Computed values

Q: What does r²SCAN give for the Hf-Sn compound HfSn in P213?
A: The mass density is 10.99 g/cm³, the energy relative to competing phases is 98 meV/atom, the energy of cohesion is 5.11 eV/atom and the total density of states (TDOS) at EF is 0.86 per eV per atom.

Q: What does r²SCAN give for Sc4BS3 in Cmmm?
A: The mass density is 3.47 g/cm³, the energy relative to competing phases is 21 meV/atom, the energy of cohesion is 5.68 eV/atom and the total density of states (TDOS) at EF is 0.23 per eV per atom.